Calculated properties

crystal, case, functional, remark, result
R3m InGaZnO4 with 11.1% of the In atoms replaced by W (1.4×10²¹ cm⁻³), "crystal with Ga and Zn in separate layers, periodic array of neutral dopants, at the undoped r2SCAN lattice, site symmetry m, no spin-orbit coupling", HSE06 on r2SCAN geometries, "not checked against measurements; dopant states pin the Fermi level, so the carrier count is an estimate", "CB velocity ratio (doped/undoped, corrected for zone folding, at the EF expected for 1 e⁻ per dopant) 0.97; unfolded conduction band (CB) weight at the Fermi level for an electron density equal to the dopant density 94 %; W character of the conduction band at the Fermi level corresponding to one electron per dopant 3.4 %; wavefunction weight of the undoped conduction band on the replaced atom, at the nominal Fermi level for one electron per impurity atom 2.9 %"
"Sb-substituted β-Ga2O3 (C2/m, Sb on Ga sites, Sb/(Sb+Ga) = 8.33 at.%, 3.2×10²¹ cm⁻³)", "periodic array of neutral dopants, site beside 6 O, at the undoped r2SCAN lattice, site symmetry m, no spin-orbit coupling", TASK on r2SCAN geometries, not checked against measurements, "CB velocity ratio (doped/undoped, corrected for zone folding, at the EF expected for 1 e⁻ per dopant) 0.82; unfolded conduction band (CB) weight at the Fermi level for an electron density equal to the dopant density 66 %; Sb character of the conduction band at the Fermi level corresponding to one electron per dopant 11 %; wavefunction weight of the undoped conduction band on the replaced atom, at the nominal Fermi level for one electron per impurity atom 4.1 %"
R3m InGaZnO4 with 11.1% of the In atoms replaced by Hf (1.4×10²¹ cm⁻³), "crystal with Ga and Zn in separate layers, periodic array of neutral dopants, at the undoped r2SCAN lattice, site symmetry m, no spin-orbit coupling", TASK on r2SCAN geometries, "not checked against measurements; another form is close in energy, and other methods may prefer it", "relative band velocity at EF (doped/undoped, with the dopant-array band-folding correction) 0.97; Fermi-surface spectral weight of the unfolded band 97 %; Hf contribution to the band at the Fermi level 1.1 %; band weight on replaced host atom (undoped, at FS) 2.8 %"
2H-WSe2 (P63/mmc) with Ta on 2% of the W sites (3.2×10²⁰ cm⁻³), "bulk layered crystal, periodic array of neutral dopants, at the undoped r2SCAN+rVV10 lattice, no spin-orbit coupling", r2SCAN on r2SCAN+rVV10 geometries, not checked against measurements, "relative band velocity at EF (doped/undoped, with the dopant-array band-folding correction) 0.96; Fermi-surface spectral weight of the unfolded band 82 %; Ta contribution to the band at the Fermi level 4.8 %; band weight on replaced host atom (undoped, at FS) 1.4 %"
R3m InGaZnO4 with 25% of the Zn atoms replaced by Si (3.1×10²¹ cm⁻³), "crystal with Ga and Zn in separate layers, periodic array of neutral dopants, at the undoped r2SCAN lattice, no spin-orbit coupling", HSE06 on r2SCAN geometries, not checked against measurements, "relative band velocity at EF (doped/undoped, with the dopant-array band-folding correction) 0.99; Fermi-surface spectral weight of the unfolded band 81 %; Si contribution to the band at the Fermi level 1.5 %; band weight on replaced host atom (undoped, at FS) 2.0 %"
ZnO (P63mc) with Cd on 6.25% of the Zn sites (2.6×10²¹ cm⁻³), "periodic array of neutral dopants, at the undoped r2SCAN lattice, no spin-orbit coupling", r2SCAN, not checked against measurements, "CB velocity ratio (doped/undoped, corrected for zone folding, at the EF expected for 1 e⁻ per dopant) 0.99; unfolded conduction band (CB) weight at the Fermi level for an electron density equal to the dopant density 97 %; Cd character of the conduction band at the Fermi level corresponding to one electron per dopant 6.2 %; wavefunction weight of the undoped conduction band on the replaced atom, at the nominal Fermi level for one electron per impurity atom 2.6 %"
InGaZnO4 (R3m) with Ge on 11.1% of the Ga sites (1.4×10²¹ cm⁻³), "crystal with Ga and Zn in separate layers, periodic array of neutral dopants, at the undoped r2SCAN lattice, no spin-orbit coupling", LAK on r2SCAN geometries, not checked against measurements, "relative band velocity at EF (doped/undoped, with the dopant-array band-folding correction) 1.01; Fermi-surface spectral weight of the unfolded band 97 %; Ge contribution to the band at the Fermi level 3.8 %; band weight on replaced host atom (undoped, at FS) 1.9 %"
"3C-SiC:Ga (F-43m, 1.56% of Si sites, [Ga] = 7.6×10²⁰ cm⁻³)", "periodic array of neutral dopants, at the undoped r2SCAN lattice, no spin-orbit coupling", r2SCAN, not checked against measurements, "relative band velocity at EF (doped/undoped, with the dopant-array band-folding correction) 0.88; Fermi-surface spectral weight of the unfolded band 76 %; Ga contribution to the band at the Fermi level 4.8 %; band weight on replaced host atom (undoped, at FS) 0.4 %"
InAs (F-43m) with Te replacing 1.56% of the As atoms (2.8×10²⁰ cm⁻³), "periodic array of neutral dopants, at the undoped r2SCAN+rVV10 lattice, no spin-orbit coupling", TASK on r2SCAN geometries, not checked against measurements, "relative band velocity at EF (doped/undoped, with the dopant-array band-folding correction) 1; Fermi-surface spectral weight of the unfolded band 99 %; Te contribution to the band at the Fermi level 0.9 %; band weight on replaced host atom (undoped, at FS) 0.7 %"
ZnO (P63mc) with Si on 2.08% of the Zn sites (8.8×10²⁰ cm⁻³), "periodic array of neutral dopants, at the undoped r2SCAN lattice, no spin-orbit coupling", TASK on r2SCAN geometries, not checked against measurements, "relative band velocity at EF (doped/undoped, with the dopant-array band-folding correction) 0.99; Fermi-surface spectral weight of the unfolded band 97 %; Si contribution to the band at the Fermi level 0.5 %; band weight on replaced host atom (undoped, at FS) 0.9 %"
"As-doped Si3Ge (P-4m2, 1.5×10²¹ cm⁻³, 4.17% of Si sites substituted)", "ordered alloy, periodic array of neutral dopants, site beside 2 Si and 2 Ge, at the undoped r2SCAN lattice, site symmetry mm2, no spin-orbit coupling", r2SCAN, "not checked against measurements; another form is close in energy, and other methods may prefer it", "relative band velocity at EF (doped/undoped, with the dopant-array band-folding correction) 0.96; Fermi-surface spectral weight of the unfolded band 90 %; As contribution to the band at the Fermi level 7.3 %; band weight on replaced host atom (undoped, at FS) 3.0 %"
"La-substituted β-Ga2O3 (C2/m, La on Ga sites, La/(La+Ga) = 8.33 at.%, 3.2×10²¹ cm⁻³)", "periodic array of neutral dopants, site beside 6 O, at the undoped r2SCAN lattice, no spin-orbit coupling", r2SCAN, not checked against measurements, "CB velocity ratio (doped/undoped, corrected for zone folding, at the EF expected for 1 e⁻ per dopant) 1; unfolded conduction band (CB) weight at the Fermi level for an electron density equal to the dopant density 81 %; La character of the conduction band at the Fermi level corresponding to one electron per dopant 1.8 %; wavefunction weight of the undoped conduction band on the replaced atom, at the nominal Fermi level for one electron per impurity atom 4.0 %"
SiGe (F-43m) with Bi on 6.25% of the Ge sites (1.5×10²¹ cm⁻³), "ordered alloy, periodic array of neutral dopants, at the undoped r2SCAN lattice, no spin-orbit coupling", TASK on r2SCAN geometries, not checked against measurements, "relative band velocity at EF (doped/undoped, with the dopant-array band-folding correction) 1.03; Fermi-surface spectral weight of the unfolded band 76 %; Bi contribution to the band at the Fermi level 10 %; band weight on replaced host atom (undoped, at FS) 3.2 %"
SiGe (F-43m) with P on 3.7% of the Si sites (8.7×10²⁰ cm⁻³), "ordered alloy, periodic array of neutral dopants, at the undoped r2SCAN lattice, no spin-orbit coupling", LAK on r2SCAN geometries, not checked against measurements, "relative band velocity at EF (doped/undoped, with the dopant-array band-folding correction) 0.95; Fermi-surface spectral weight of the unfolded band 93 %; P contribution to the band at the Fermi level 7.0 %; band weight on replaced host atom (undoped, at FS) 1.7 %"
silicon (space group Fd-3m) with a substitutional lead concentration of 1.5×10²¹ atoms/cm³ (3.12 at.%), "periodic array of neutral dopants, at the undoped r2SCAN lattice, no spin-orbit coupling", LAK on r2SCAN geometries, not checked against measurements, "CB velocity ratio (doped/undoped, corrected for zone folding, at the EF expected for 1 e⁻ per dopant) 1.02; unfolded conduction band (CB) weight at the Fermi level for an electron density equal to the dopant density 95 %; Pb character of the conduction band at the Fermi level corresponding to one electron per dopant 4.8 %; wavefunction weight of the undoped conduction band on the replaced atom, at the nominal Fermi level for one electron per impurity atom 3.1 %"
germanium (space group Fd-3m) substitutionally doped with aluminum to 2.0×10²⁰ atoms/cm³ (0.463 atomic percent), "periodic array of neutral dopants, at the undoped r2SCAN lattice, no spin-orbit coupling, conduction band edge taken at L", r2SCAN, not checked against measurements, "relative band velocity at EF (doped/undoped, with the dopant-array band-folding correction) 0.99; Fermi-surface spectral weight of the unfolded band 98 %; Al contribution to the band at the Fermi level 0.5 %; band weight on replaced host atom (undoped, at FS) 0.5 %"